Computed values

formula  system  functional  remark  energy of the activated complex relative to the reactant in the gas phase [eV]
O₂* dissociation to 2 O* on CO/Ru(0001) at a coverage of 9.8 CO/nm²  periodic surface cell of 1.02 square nanometres  rev-vdW-DF2  this method missed its lab check on clean surfaces' barriers; any barrier to entering the layer is left out  -1.76